[HSE06+BSE] BaPbF6 [R-3, no. 148], +4.5% shear strain between [1-100] and [0001]: electron–hole binding energy of the lowest direct excitonic state = 2.105 eV, energy of the lowest optically active exciton = 3.696 eV, RI at 589 nm (incl. excitons) = 1.732
[HSE06+BSE] AgCs2GaF6 [P-3m1, no. 164]: electron–hole binding energy of the lowest direct excitonic state = 2.610 eV